Simulation summary

When Nb₂Te₂Se (No. 11) is calculated with anisotropic Eliashberg theory in PBEsol, with spin-orbit coupling, the anisotropic Eliashberg T_c with SOC is 2.0 K.
When Ti₂InN MAX phase is calculated with anisotropic Eliashberg theory in PBEsol, with spin-orbit coupling, the anisotropic Eliashberg T_c with SOC is 1.2 K.